Within ωB97M-V//ωB97X-D3(BJ), the gas-phase dissociation Hmmp⁺ → CH3OCH2C(CH3)OH + CH3⁺ (parent molecule: 1-methoxy-2-methyl-2-propanol) (remark: not checked against measurements) is found to have a dissociation energy at 0 K of 4.63 eV.
Within rev-vdW-DF2//r²SCAN+rVV10, the reaction In* + F* + Sn(acac)2(g) → In(acac)* + SnF(acac)(g) at a top In atom (originally bonded to 3 O and 3 F) on bixbyite-structure In₂O₃(111) fluorinated to 3.4 F per nm² (1.78 nm² cell) (remark: not checked against measurements; a state may be metastable) is found to have a reaction energy of ligand uptake of -0.42 eV.